r²SCAN+U gives CuMg4O5 (space group P-1) a shear modulus G of 111 GPa and an elastic modulus (E) of 273 GPa.
r²SCAN+rVV10 gives BaLa3SbTe3 (space group R3m) a shear modulus G of 27 GPa and an elastic modulus (E) of 70 GPa.
DFT-r2SCAN gives Sc2Fe2I (space group P63/mmc) a shear modulus G of 34 GPa and an elastic modulus (E) of 87 GPa.
DFT-r2SCAN gives TiPt5Al (space group P4/mmm) a shear modulus G of 102 GPa and an elastic modulus (E) of 265 GPa.
DFT-r2SCAN predicts that Ba3Ta6Si4O26 (space group P-62m) has a shear modulus G of 83 GPa and an elastic modulus (E) of 199 GPa.
r²SCAN+U gives β-Cu3Fe4V6O24 a shear modulus G of 44 GPa and an elastic modulus (E) of 115 GPa.
DFT-r2SCAN gives MnAl7Nb8O31F (space group Cm) a shear modulus G of 73 GPa and an elastic modulus (E) of 194 GPa.
r²SCAN+D4 predicts that GeSbI (space group R-3m) has a shear modulus G of 11 GPa and an elastic modulus (E) of 29 GPa.
DFT-r2SCAN predicts that Gd3CuO6 (space group P-1) has a shear modulus G of 59 GPa and an elastic modulus (E) of 155 GPa.
DFT-r2SCAN gives Th4CN3 (space group R-3m) a shear modulus G of 89 GPa and an elastic modulus (E) of 228 GPa.
DFT-r2SCAN gives Zr8Rh4Cu4InSn7 (space group P2) a shear modulus G of 57 GPa and an elastic modulus (E) of 149 GPa.
r²SCAN+rVV10 predicts that CdIn4As4S (space group R3m) has a shear modulus G of 26 GPa and an elastic modulus (E) of 68 GPa.